Simulation summary

crystal, space group, method, remark, mixing enthalpy with respect to Cm Hf2ZrSSe5 and Cm Hf2ZrSTe5 [meV atom⁻¹]
Hf2ZrSTe3Se2, Cm, r2SCAN+rVV10, doubtful: it includes the strain energy of another functional's geometry, 6.269
Hf2ZrSTeSe4, Cm, PET-OMat-S (machine-learned potential), doubtful: it includes the strain energy of another functional's geometry, -2.064